Simulation summary

Hf2TiCN2 in Imm2 by DFT (PBEsol) → lattice parameter along the a axis 3.146 angstrom, b-axis lattice constant 4.465 angstrom, c-axis lattice parameter 9.430 angstrom, density ρ 11.15 g/cc, mean NN distance 2.198 angstrom